We ran r2SCAN shifted to the HSE06 gap on monoclinic KVO2(SeO4)·H2O in No. 14 and found that its n(0) is 1.79, its ion-clamped dielectric constant is 3.20, its real refractive index (589 nm) is 1.82, its double refraction at long wavelengths is 0.191, its Δn at 589 nm is 0.209 and its Abbe number is 32.
We ran r2SCAN shifted to the HSE06 gap on orthorhombic LiMgIrO4 in No. 74 and found that its n(0) is 2.26, its ion-clamped dielectric constant is 5.12, its real refractive index (589 nm) is 2.54, its double refraction at long wavelengths is 0.481, its Δn at 589 nm is 0.748 and its direct absorption onset at α = 1 μm⁻¹ is 2.31 eV.
When Fe3O4 in P2/m is calculated with r2SCAN+U shifted to the HSE06 gap, the n(0) is 2.38, the ion-clamped dielectric constant is 5.66, the real refractive index (589 nm) is 2.22, the double refraction at long wavelengths is 0.080, the Δn at 589 nm is 0.298 and the direct absorption onset at α = 1 μm⁻¹ is 1.21 eV. Experiment gives Fe3O4 (Fd-3m) a refractive index of 2.42 (at 589 nm, 298 K).
We ran r2SCAN+U+rVV10 shifted to the HSE06 gap on triclinic V3OF11 in No. 1 and found that its n(0) is 1.77, its ion-clamped dielectric constant is 3.13, its real refractive index (589 nm) is 1.82, its double refraction at long wavelengths is 0.245, its Δn at 589 nm is 0.257 and its Abbe number is 19.
When tetragonal Na2NbPN4 in No. 82 is calculated with r2SCAN shifted to the HSE06 gap, the n(0) is 2.19, the ion-clamped dielectric constant is 4.78, the real refractive index (589 nm) is 2.27, the double refraction at long wavelengths is 0.015, the Δn at 589 nm is 0.014 and the Abbe number is 18.
When trigonal AcScMoO6 in No. 149 is calculated with r2SCAN shifted to the HSE06 gap, the n(0) is 2.15, the ion-clamped dielectric constant is 4.60, the real refractive index (589 nm) is 2.23, the double refraction at long wavelengths is 0.040, the Δn at 589 nm is 0.043 and the Abbe number is 19.
When monoclinic LiY2AgS4 in No. 10 is calculated with r2SCAN shifted to the HSE06 gap, the n(0) is 2.41, the ion-clamped dielectric constant is 5.82, the real refractive index (589 nm) is 2.54, the double refraction at long wavelengths is 0.086, the Δn at 589 nm is 0.111 and the Abbe number is 14.
We ran r2SCAN+U shifted to the HSE06 gap on tetragonal BiCrSbO6 in No. 102 and found that its n(0) is 3.41, its ion-clamped dielectric constant is 11.6, its real refractive index (589 nm) is 1.87, its double refraction at long wavelengths is 0.894, its Δn at 589 nm is 1.533 and its direct absorption onset at α = 1 μm⁻¹ is 0.96 eV.
We ran r2SCAN+rVV10 shifted to the HSE06 gap on Cs2GdTbTe4 in P-3m1 and found that its n(0) is 2.49, its ion-clamped dielectric constant is 6.19, its real refractive index (589 nm) is 2.81, its double refraction at long wavelengths is 0.113, its Δn at 589 nm is 0.245 and its direct absorption onset at α = 1 μm⁻¹ is 2.53 eV.
We ran r2SCAN+rVV10 shifted to the HSE06 gap on Cs2Rb2OCl2 in I4/mmm and found that its n(0) is 1.62, its ion-clamped dielectric constant is 2.64, its real refractive index (589 nm) is 1.67, its double refraction at long wavelengths is 0.097, its Δn at 589 nm is 0.122 and its direct absorption onset at α = 1 μm⁻¹ is 3.12 eV.
When tetragonal CrTaNbO6 in No. 102 is calculated with r2SCAN+U shifted to the HSE06 gap, the n(0) is 2.56, the ion-clamped dielectric constant is 6.57, the real refractive index (589 nm) is 2.83, the double refraction at long wavelengths is 0.269, the Δn at 589 nm is 0.902 and the direct absorption onset at α = 1 μm⁻¹ is 1.56 eV.
We ran r2SCAN shifted to the HSE06 gap on KSrBiHfO6 in F-43m and found that its n(0) is 2.01, its ion-clamped dielectric constant is 4.03, its real refractive index (589 nm) is 2.06, its Abbe number is 24, its direct absorption onset at α = 1 μm⁻¹ is 4.14 eV and its calculated offset of the absorption onset above the band gap is 0.91 eV.
When triclinic C16H18Cu3N2O18P4 in No. 2 is calculated with r2SCAN+rVV10 shifted to the HSE06 gap, the n(0) is 1.69, the ion-clamped dielectric constant is 2.87, the real refractive index (589 nm) is 1.72, the double refraction at long wavelengths is 0.251, the Δn at 589 nm is 0.280 and the Abbe number is 35.
We ran r2SCAN+rVV10 shifted to the HSE06 gap on monoclinic Na3USn2Se6 in No. 12 and found that its n(0) is 2.93, its ion-clamped dielectric constant is 8.60, its real refractive index (589 nm) is 3.06, its double refraction at long wavelengths is 0.508, its Δn at 589 nm is 0.450 and its direct absorption onset at α = 1 μm⁻¹ is 1.35 eV.
When triclinic MnSnF4 in No. 2 is calculated with r2SCAN+U shifted to the HSE06 gap, the n(0) is 1.73, the ion-clamped dielectric constant is 3.00, the real refractive index (589 nm) is 1.77, the double refraction at long wavelengths is 0.058, the Δn at 589 nm is 0.070 and the Abbe number is 27.
When PuBe4H12 in Im-3 is calculated with r2SCAN shifted to the HSE06 gap, the n(0) is 2.18, the ion-clamped dielectric constant is 4.76, the real refractive index (589 nm) is 2.26, the Abbe number is 20, the direct absorption onset at α = 1 μm⁻¹ is 3.57 eV and the calculated offset of the absorption onset above the band gap is 0.51 eV.